First-principles data

r2SCAN gives the (102) surface of Cu2InBS4 (I-42m) a γ_surf of 0.43 J/m^2.